{"formula": "monoclinic Sc3Ru2Co", "sg": "C2/m", "xc": "HSE12s", "electronic DOS in a window of about ±0.4 eV centered on the Fermi energy [states/eV per atom]": 0.473}
{"formula": "Pt7Ag", "sg": "Fm-3m", "case": "neutral H interstitial, 32-atom cell", "xc": "r²SCAN", "electronic DOS in a window of about ±0.4 eV centered on the Fermi energy [states/eV per atom]": 1.062}
{"formula": "tetragonal ScB4", "sg": "P4/mbm", "case": "(100)-oriented surface, 3.5 Å slab", "xc": "HSE06", "remark": "doubtful", "computed minimum direct band gap [eV]": 0.469}
{"formula": "monoclinic Ca2WO5", "sg": "C2", "case": "Sc_Ca center, site fraction 1/8", "xc": "HSE06", "computed energy of the lowest unoccupied state relative to the highest occupied state [eV]": 0.000}